DFT results

Task: estimate the HSE06@PBE result for trigonal PbCdSSe [#156].
Answer: calculated smallest direct gap 2.347 eV

Q: What does HSE03 give for tetragonal HfZrTiSiO8 [#119] ((110) plane strained biaxially by -1%)?
A: The calculated smallest direct gap is 5.168 eV.

Task: estimate the DFT-PBEsol result for GeSiO4 [P63].
Answer: mean electron mass 1.24 m_e

Q: What does DFT-PBEsol give for tetragonal PbSn4Se5 [#139] ((001) plane strained biaxially by -1.6%)?
A: The energy relative to the unstrained cell is 7.035 meV/atom and the mean in-plane stress, positive in tension is -2.706 GPa.